Q: What does collision-limit rate theory on PBE0-D3(BJ)//ωB97X-D3(BJ) give for the protonolysis reaction GaF₃(g) + H₂O₂(g) → Ga(OOH)F₂(g) + HF(g) (remark: the same calculation in ωB97M-V missed its lab check on rates; no saddle was found, and the real rate may be far lower)?
A: The log10 rate constant (upper bound, cm3 molecule-1 s-1, 100 °C, high-P limit) is -13.5, the log10 rate constant (upper bound, cm3 molecule-1 s-1, 200 °C, high-P limit) is -12.6, the log10 rate constant (upper bound, cm3 molecule-1 s-1, 300 °C, high-P limit) is -12.0 and the log10 rate constant (upper bound, cm3 molecule-1 s-1, 400 °C, high-P limit) is -11.6.